Calculated properties

| Crystal | Symmetry | System | Theory | Remark | Result |
|---|---|---|---|---|---|
| BiMnF₆ | R3̄ | at the lattice parameters of BiRuF₆ | r2SCAN | - | density of states within about 0.2 eV of the Fermi energy 0.424 states/eV per atom; spin polarisation near the Fermi level 100 %; maximum local spin moment 3.788 μ_B |
| CrReO₆ | P4/mmm | - | r2SCAN | - | density of states within about 0.2 eV of the Fermi energy 0.294 states/eV per atom |
| Ni₇Cu₂ | P6̄2m | - | WC | - | density of states within about 0.2 eV of the Fermi energy 1.622 states/eV per atom; spin polarisation near the Fermi level -74.76 %; maximum local spin moment 0.667 μ_B |
| AgTlO₂ | R3̄m | - | SCAN+rVV10 | - | density of states within about 0.2 eV of the Fermi energy 0.234 states/eV per atom; mean Fermi speed 2.193 10⁵ m/s |
| AlRu2MoN4 | P3m1 | on the lattice of CrRu2MoN4 | r2SCAN+rVV10 | - | density of states within about 0.2 eV of the Fermi energy 0.558 states/eV per atom |
| YZn₃Al₂ | Cmmm | - | PBEsol | - | density of states within about 0.2 eV of the Fermi energy 0.453 states/eV per atom |
| Fe₂CoAl₂Ga₂ | Fmmm | under biaxial strain of -1.5% in the (001) plane | PBEsol | - | density of states within about 0.2 eV of the Fermi energy 0.473 states/eV per atom; energy difference ΔE with respect to the unstrained lattice 7.322 meV atom⁻¹; average in-plane stress (σxx + σyy)/2 (tensile > 0) -5.973 GPa |
| Pu₂Pt₂Sn | P4/mbm | - | LDA | - | density of states within about 0.2 eV of the Fermi energy 2.970 states/eV per atom; spin polarisation near the Fermi level 85.76 %; maximum local spin moment 4.606 μ_B |
| Li4IrAuIn2 | P-6m2 | on the lattice of Mg4IrAuIn2 | vdW-DF-cx | doubtful | density of states within about 0.2 eV of the Fermi energy 0.512 states/eV per atom |
| Ta4RhAl | I422 | - | LDA | - | density of states within about 0.2 eV of the Fermi energy 0.896 states/eV per atom |
| TiZnCd2 | P4/mmm | - | WC | - | density of states within about 0.2 eV of the Fermi energy 0.909 states/eV per atom; mean Fermi speed 3.243 10⁵ m/s; Voigt–Reuss–Hill shear modulus 42.57 GPa; VRH-averaged elastic modulus E 112.0 GPa; elastic modulus C11 125.0 GPa; elastic modulus C12 94.41 GPa |
| Ti₂Ru₃Ni₂Al₃ | P4mm | - | LDA | - | density of states within about 0.2 eV of the Fermi energy 0.378 states/eV per atom |